Calculated properties

formula; symmetry; system; measured; theory; theoretical band gap E_g [eV]
tetraarsenic tetraselenide; No. 14; -; "As4Se4 (amorphous): optical gap 1.55 eV (298 K, glass; edge at 15% transmission, 0.178 cm thick (absorption about 8 cm-1), optical transmission)"; HSE06+D3; 1.50
Mg2NbN3; No. 14; -; -; G0W0 with spin-orbit coupling; 2.43
Zn15BO16; No. 8; -; -; r2SCANh; 0.00
Ag4CdGe2S7; No. 9; -; -; HSE06; 1.85
SrO2; I4/mmm; -; -; HSE06; 4.67
CaPb2TeO6; No. 148; -; -; HSE06; 4.29
ordered Zr0.4Ti0.6GeO3; No. 25; -; -; HSE06; 1.97
BaCuSiTe3; No. 7; start: r²SCAN; BaCuSiTe3 (monoclinic): band gap 1.65 eV; GW (G0W0 from r2SCAN); 2.30